- BaCuB2O5 in C2: B3LYP computed smallest direct gap 4.12 eV